| Compound | System | Method | Remark | E$_{el}$(product complex) − E$_{el}$(separated reactants) [kJ mol⁻¹] |
|---|---|---|---|---|
| the aqueous cleavage of the Si-Ge bond of SiH2(GeH3)-GeH3 (a cluster model of SiGe) by OH⁻ | no further explicit waters, etchant at 1 mol/L, associative path | ωB97M-V/SMD//B3LYP-D4 | this method missed its lab check; with so few waters the separated reactants lie too high, so the etchant seems too reactive | -104.0 |
| the aqueous cleavage of the Si-Si bond of SiH3-SiH3 (a cluster model of silicon) by F⁻ | 1 further explicit water, etchant at 1 mol/L, associative path | ωB97M-V/SMD//B3LYP-D4 | this method missed its lab check; with so few waters the separated reactants lie too high, so the etchant seems too reactive | -108.4 |
| Si–N bond cleavage in the silicon nitride cluster model Si(NHSiH$_3$)(NH$_2$)$_2$-NH$_2$ by two HF molecules in aqueous solution | 1 M pre-complexed etchant, +3 explicit H2O, associative route | ωB97M-V/SMD//B3LYP-D4 | this method missed its lab check | -211.5 |
| Si-Ge bond breaking by OH⁻(aq) in SiGe modeled as a Si(GeH$_3$)(OH)$_2$-GeH$_3$ cluster | associative pathway, 6 additional explicit waters, etchant concentration 1 mol/L | ωB97M-V/SMD//B3LYP-D4 | this method missed its lab check | -173.2 |
| splitting of the silicon model compound Si(SiH$_3$)(OH)$_2$-SiH$_3$ at the Si-Si bond by the HF$_2$⁻ anion in water | associative pathway, 6 additional explicit waters, etchant concentration 1 mol/L | ωB97M-V/SMD//B3LYP-D4 | this method missed its lab check | -161.8 |
| aqueous cleavage of the Si-Si bond of SiH(OSiH3)2-SiH3 (a cluster model of silicon's native oxide) by OH⁻ with N(CH3)4⁺ | 1 M pre-complexed etchant, +3 explicit H2O, associative route | ωB97M-V/SMD//B3LYP-D4 | this method missed its lab check | -206.1 |
| splitting of the silicon model compound Si(OH)$_3$-Si(SiH$_3$)$_3$ at the Si-Si bond by the HF$_2$⁻ anion in water | associative pathway, 3 additional explicit waters, etchant concentration 1 mol/L | ωB97M-V/SMD//B3LYP-D4 | this method missed its lab check | -163.4 |
| aqueous cleavage of the Si-O bond of Si-OH at a corner of the cage Si4O6, whose other corners bear H (a cluster model of SiO2) by HF | associative pathway, 3 additional explicit waters, etchant concentration 1 mol/L | ωB97M-V/SMD//B3LYP-D4 | this method missed its lab check | -27.4 |